Compound; Space group; System; Method; Remark; Result
Al-substituting Zn at the [001] symmetric tilt Σ5 (310) grain boundary in CsCl-type NiAl; -; one solute per 0.78 nm² of boundary area; RPBE; not checked against measurements; effect of solute on work of separation, per solute atom, Rice-Wang (positive = cohesion-enhancing, negative = embrittling), without solute rearrangement to other surface sites 0.10 eV
rocksalt-structured MgO/BeO superlattice with (110) interfaces; -; 1/1 cation-layer stacking, stress-free; HSE06 on r2SCAN+rVV10 geometries; "not checked against measurements; the rock-salt cell is probably only metastable"; total energy referenced to 0.5 NaCl-type MgO plus 0.5 wurtzite-type BeO 459.2 meV per formula unit
O adatom on Rh(111) precovered with 4.0 CHC per nm²; -; supercell area of 1.01 nm²; r2SCAN+rVV10//rev-vdW-DF2; "the same calculation in rev-vdW-DF2 missed its lab check on clean surfaces; the surface itself rearranges; the slab's lower magnetic state isn't used"; "formation energy (reference species: H2O(g), H2(g)) 0.50 eV; change in adsorption energy relative to the clean surface (positive = weaker binding) 0.34 eV"
polar orthorhombic (Pca21) ZrO2 with Y on 12.5% of the cation sites and compensating vacancies on 3.12% of the O sites, with the dopants filling adjacent cation planes in turn, normal to the polar phase's c axis; -; stress-free, Zr28Y4O62 cell; hybrid DFT (HSE06); "not checked against measurements; the polar phase is strongly distorted"; "Hill average of the bulk modulus, K_H 196 GPa; arithmetic mean of the Voigt and Reuss shear moduli 87 GPa"
gaseous ScO(OH)⁻; -; doublet, anion of: hydroxooxoscandium; ωB97X-D3(BJ); -; "Hirshfeld charge of the scandium atom 0.05 e; net Hirshfeld charge on the single-atom oxygen ligand of the central scandium -0.67 e; Hirshfeld (stockholder) charge of coordinated OH -0.38 e; Hirshfeld spin population on the Sc atom 0.98; Hirshfeld N_α − N_β for the terminal O on the central Sc 0.00; Hirshfeld N_α − N_β for the hydroxo ligand 0.01"
H atom transfer from adsorbed CH3CH(CH3)CH3 to the Si-terminated (112) surface of tetragonal WSi2, leaving CH3C(CH3)CH3*; -; -; optB88-vdW//rev-vdW-DF2; the same calculation in rev-vdW-DF2 missed its lab check; "activation energy from the adsorbed reactant 1.46 eV; transition-state energy referenced to the vapor-phase reactant 0.96 eV"
Ca/Si co-substituted wurtzite GaN with cation-site fractions of 16.7% Ca and 16.7% Si; -; σ = 0, single SQS configuration, Ga32Ca8Si8N48; DFT (r2SCAN); not checked against measurements; "basal-plane static dielectric constant at fixed strain 10.79; static dielectric tensor component ε_33 at fixed strain 12.23"
niobium monoarsenide (NbAs); I4_1md, #109; substrate-free layer, 1.77 nm thick, parallel to the (001) plane, 12-atomic-layer slab, asymmetric termination, ordered H adsorption on the Nb-terminated top side at a coverage of 8.3 × 10¹⁴ atoms/cm²; DFT (r2SCAN); "not checked against measurements; magnetic here, unlike the bulk, perhaps spuriously"; hydrogen adsorption energy ΔE_ads per adatom (referenced to ½ H2, negative if favorable, without zero-point correction) -0.70 eV